{"formula": "ZrTiTeSe2S", "sg": "P2/m, #10", "xc": "DFT (LDA)", "remark": "doubtful: it includes the strain energy of another functional's geometry", "energy of mixing from ZrTiSe2S2 and ZrTiTe2Se2 in the P2/m structure [meV/atom]": 4.367}